{"compound": "low-density amorphous structure of InGaZnO4 at 5.53 grams per cubic centimetre", "system": "O atom (neighbours Zn at 2.00 Å (which has 4 O), Zn at 2.04 Å (4 O), In at 2.14 Å (5 O), In at 2.20 Å (4 O); 3.53 Å from the defect) at an O vacancy holding one H (charge 0; as H on metal; the missing O was bonded to 3 In and 1 Zn; nearest metals In at 1.8 Å, Zn at 2.2 Å, In at 2.5 Å, In at 2.7 Å and In at 2.8 Å)", "method": "HSE06 on r²SCAN geometries", "remark": "a learned potential made the glass; it may ionize in a larger cell; this form is never the stable one in HSE06", "net s spin on the atom (in its PAW sphere) [electrons]": 0.011, "net p spin on the atom (in its PAW sphere) [electrons]": 0.072}